formula  case  method  d(O_ads–Mo_surf), shortest [Å]  d_O–H of the adsorbed species [Å]
OH adsorbed on Mo(110) precovered with 1.7 C6H6 per nm²  1.75 nm² cell  rev-vdW-DF2  2.15  0.97